r²SCAN+rVV10 predicts that amorphous Al71B29 oxide (remark: a learned potential made the glass; this method failed its lab check; its conductivities tend to be low) has an AF thermal conductivity at 300 K of 1.23 W m⁻¹ K⁻¹ and a thermal diffusivity κ/(ρc) at 300 K of 0.523 mm²/s.